Task: estimate the the study of adsorption in HSE06 (starting from r2SCAN's structures) result for a (110)-oriented cubic double perovskite Ba2CaMoO6 surface (slab: large).
Answer: ΔE_ads(CO) at the HSE06 level -0.23 eV

Task: estimate the the study of adsorption in HSE06 (starting from r2SCAN's structures) result for a (100)-oriented luzonite Ga3AlAs4 surface (P-43m).
Answer: ΔE_ads(CO) at the HSE06 level -0.06 eV

Q: What does the study of adsorption in HSE06 (starting from r2SCAN's structures) give for a (101)-oriented Bi4Ta2O11 surface (P-1)?
A: The ΔE_ads(CO) at the HSE06 level is -0.08 eV.

Q: What does the study of adsorption in HSE06 (starting from r2SCAN+rVV10's structures) give for a (010)-oriented CsMn(SCN)3 surface (P2_1/c)?
A: The ΔE_ads(CO) at the HSE06 level is -0.05 eV.

Task: estimate the the study of adsorption in HSE06 (starting from r2SCAN's structures) result for the (201) surface of Y4CuTe3 (Cmmm).
Answer: ΔE_ads(CO) at the HSE06 level -1.81 eV

Q: What does the study of adsorption in HSE06 (starting from r2SCAN's structures) give for a (010)-oriented Pd3Sn2 surface (Ibam) (slab: large)?
A: The ΔE_ads(CO) at the HSE06 level is -0.388 eV.

Task: estimate the the study of adsorption in HSE06 (starting from r2SCAN's structures) result for a (10-11)-oriented CaCd2Sb2 surface (P-3m1).
Answer: ΔE_ads(CO) at the HSE06 level -0.35 eV

Task: estimate the the study of adsorption in HSE06 (starting from r2SCAN's structures) result for a (0001)-oriented Sr2IrSi surface (R3m).
Answer: ΔE_ads(CO) at the HSE06 level -0.644 eV

Q: What does the study of adsorption in HSE06 (starting from r2SCAN's structures) give for the (10-10) surface of Ca5Ni9As7 (P-6) (remark: on one of two sides that nearly tie)?
A: The ΔE_ads(CO) at the HSE06 level is -1.223 eV and the HSE06 adsorption energy difference E_ads(H) − E_ads(CO) is 0.66 eV.

Q: What does the study of adsorption in HSE06 (starting from r2SCAN+rVV10's structures) give for the (010) surface of Bi4Se3S3 (Pmc21)?
A: The ΔE_ads(CO) at the HSE06 level is -0.01 eV.

Q: What does the study of adsorption in HSE06 (starting from r2SCAN+rVV10's structures) give for a (010)-oriented Cs3GeSe3 surface (C2/c) (slab: large)?
A: The ΔE_ads(CO) at the HSE06 level is -0.14 eV.

Task: estimate the the study of adsorption in HSE06 (starting from r2SCAN's structures) result for the (100) surface of CaIn2O4 (Pnma) (slab: large).
Answer: ΔE_ads(CO) at the HSE06 level -0.24 eV

Q: What does the study of adsorption in HSE06 (starting from r2SCAN's structures) give for a (100)-oriented Ca3GaAs3 surface (Pnma)?
A: The ΔE_ads(CO) at the HSE06 level is -0.31 eV.

Task: estimate the the study of adsorption in HSE06 (starting from r2SCAN's structures) result for the (111) surface of Rb2LiMoCl6 (Fm-3m).
Answer: ΔE_ads(CO) at the HSE06 level -0.24 eV

Q: What does the study of adsorption in HSE06 (starting from r2SCAN+rVV10's structures) give for a (100)-oriented Sb2Se2S surface (Pnma) (slab: large)?
A: The ΔE_ads(CO) at the HSE06 level is -0.03 eV.

Task: estimate the the study of adsorption in HSE06 (starting from r2SCAN's structures) result for the (110) surface of Pb2WO5 (C2/m).
Answer: ΔE_ads(CO) at the HSE06 level -0.07 eV, ΔE_ads(H2O) at the HSE06 level -0.46 eV and HSE06 adsorption energy difference (CO minus H2O) 0.39 eV

Q: What does the study of adsorption in HSE06 (starting from r2SCAN+rVV10's structures) give for the (001) face of diindium pentatelluride(II)?
A: The ΔE_ads(CO) at the HSE06 level is 0.02 eV.

Task: estimate the the study of adsorption in HSE06 (starting from r2SCAN+rVV10's structures) result for a (010)-oriented CdZn2Te3 surface (Cc).
Answer: ΔE_ads(CO) at the HSE06 level -0.17 eV

Q: What does the study of adsorption in HSE06 (starting from r2SCAN's structures) give for a (110)-oriented Zr4Os2N surface (Fd-3m) (remark: on one of two sides that nearly tie)?
A: The ΔE_ads(CO) at the HSE06 level is -2.716 eV.

Q: What does the study of adsorption in HSE06 (starting from r2SCAN's structures) give for the (001) surface of CaFeF5 (P21/c) (slab: large)?
A: The ΔE_ads(CO) at the HSE06 level is -0.33 eV.

Task: estimate the the study of adsorption in HSE06 (starting from r2SCAN+rVV10's structures) result for the (110) surface of MgIn2Te4 (I-4).
Answer: ΔE_ads(CO) at the HSE06 level -0.38 eV

Q: What does the study of adsorption in HSE06 (starting from r2SCAN's structures) give for the (1-10) surface of Nd2Mo4O15 (P-1)?
A: The ΔE_ads(CO) at the HSE06 level is -0.30 eV.

Q: What does the study of adsorption in HSE06 (starting from r2SCAN's structures) give for a (100)-oriented pyrite-type MgSe2 surface?
A: The ΔE_ads(CO) at the HSE06 level is -0.32 eV.

Q: What does the study of adsorption in HSE06 (starting from r2SCAN's structures) give for the (110) surface of Ga8As7P (F-43m) (remark: on one of two sides that nearly tie)?
A: The ΔE_ads(CO) at the HSE06 level is -0.25 eV.